1. amorphous SiO2 with 4.1 OH per nm², band of the O-H stretch of hydrogen-bonded OH bonded to Si (the highest in wavenumber of 3 such; one mode per cell) at the reacting site after the step O-H* + SiMe3(OEt) → O-SiMe2(OEt)* + CH4, 1.5 nm² cell: r2SCAN+rVV10 (remark: such values missed their lab check in r2SCAN+rVV10; one small patch, and a learned potential made the glass; the product may have lower forms) harmonic wavenumber 3483 cm-1, harmonic wavenumber with D in place of H 2537 cm-1